Simulation summary

- H atom adsorbed on Mo(110) at a PF<sub>3</sub> precoverage of 3.6 nm⁻², lateral cell area: 1.12 nm²: rev-vdW-DF2 (remark: this method missed its lab check on clean surfaces) formation energy relative to H<sub>2</sub>(g) -0.70 eV, E<sub>ads</sub> − E<sub>ads</sub>(clean surface), positive if weaker 0.00 eV
- alpha-quartz GeO2 in P3121, Al on Ge's site next to N on O's site, charge 0, spin 1, about C1 symmetry, nucleus: O with 1 Al at 1.71 Å and 1 Ge at 1.72 Å, 2.76 Å from the atom with the most spin: r2SCAN on HSE06 geometries ¹⁷O quadrupole coupling constant -5.54 MHz, net unpaired spin inside the atomic Voronoi polyhedron 0.062 electrons